[DFT-PBEsol] trigonal LaAuZnAs2 (#156), (11-20) surface plane, 8.6 Å film: E_vac − E_VBM = 3.9 eV
[MS-PBEl] tetragonal SrMg2Sn2 (#129), (100) surface plane, 7.1 Å film: E_vac − E_VBM = 3.0 eV
[HISS] tetragonal ordered PbSe0.5Te0.5 (#141), (001) surface plane, 9.4 Å film: E_vac − E_VBM = 4.8 eV
[DFT-PBEsol] SnGe2Si2 (C2/m), (110) surface, 8.0 Å film, hydrogen-capped: E_vac − E_VBM = 4.8 eV
[DFT-HSE06] tetragonal MgAl2GeN4 (#121), (100) surface plane, 6.8 Å film: E_vac − E_VBM = 6.5 eV
[LAK] rhombohedral Li4BaAs2 (#166), (10-11) surface plane, 11.4 Å film: E_vac − E_VBM = 3.3 eV
[HLE17] orthorhombic GeTe (#19), ultrathin sheet, 1 layer: E_vac − E_VBM = 5.9 eV
[DFT-r2SCAN] rhombohedral BaBiO3, (10-10) surface plane, 7.1 Å film: E_vac − E_VBM = 5.2 eV
[HISS] monoclinic Rb2TeO2F4 (#12), (110) surface plane, 15.6 Å film: E_vac − E_VBM = 7.7 eV
[HISS+SOC] tetragonal KInTe2 (#140), (100) surface plane, 8.6 Å film: E_vac − E_VBM = 6.0 eV
[r2SCAN+D3(BJ)] Sn3TeSe8 (R-3m), sheet, 1 layer: E_vac − E_VBM = 5.7 eV
[r2SCAN+D3(BJ)] orthorhombic MgB2C2 (#58), (001) surface plane, 9.7 Å film: E_vac − E_VBM = 5.3 eV